Calculated properties

r²SCAN predicts that Ca2P2O7 [C2/m] has a modulus of elasticity in shear of 46.7 GPa, an E of 121 GPa, a Poisson ratio of 0.30, a crystallographic density Dx of 2.94 g/cc, a bulk modulus B of 98.4 GPa and a universal anisotropic index of 1.8. Experimentally, Ca2P2O7 (phase not stated) has a density of 3.09 g/cm³ (288 to 298 K).
r²SCAN predicts that Ti2Co3 [I4/mmm] has a modulus of elasticity in shear of 91.3 GPa, an E of 231 GPa, a Poisson ratio of 0.26, a crystallographic density Dx of 7.03 g/cc, a bulk modulus B of 162 GPa and a universal anisotropic index of 0.11.